Calculated properties

When the first transition state in the aqueous cleavage of the Si-H bond of SiH2(SiH3)-H (a cluster model of silicon) by HF2⁻ with NH4⁺ (3 further explicit waters, etchant at 1 mol/L, its parts already together, associative path; at this point: Si-F forms and H transfer) is calculated with ωB97M-V/SMD//B3LYP-D4, the Si-H Wiberg bond order (bond to the leaving group) is 0.91, the intrinsic atomic orbital charge on the central Si is 0.60 e, the intrinsic atomic orbital charge on the leaving H is -0.18 e and the Si-F Wiberg bond order (forming bond) is 0.23.